First-principles data

Calculations on a Pt atom (in C8H13Pt; bonded to 3 C, and to Ge of the surface) of reacted Pt(MeCp)Me3 (split into C8H13Pt (on Ge and Si) and CH3 (on Si)) on adsorbate-free (100) surface of Si0.5Ge0.5 with p(2×2)-ordered tilted dimers (surface coverage 0.82 nm⁻²) with HSE06 ΔSCF on r²SCAN+rVV10 geometries (remark: not checked against measurements; one random arrangement of the alloy; other products may be lower; less sure, as electrons probably drifted into a level that the hole pulls down; less sure for a transition metal in a compound) yield a core-level Pt 4f7/2 binding-energy shift (relative to Pt bonded to 8 C in gaseous Pt(MeCp)Me3) of -1.18 eV.